DFT results

Within transition-state theory on rev-vdW-DF2//r2SCAN+rVV10, the reaction N-H* + HfCl4 → N-HfCl3* + HCl on monoclinic HfO2(001) (aminated, bridging NH2: 3.8 nm⁻², bridging OH: 3.8 nm⁻²) (1.06 nm² cell, gas at 10 Pa) (remark: this method missed its lab check on sticking probabilities; the slab has a lower form; with estimated vibrations) is found to have a common logarithm of the forward reaction rate coefficient (per second, from the adsorbed state) at 250 °C of -0.1.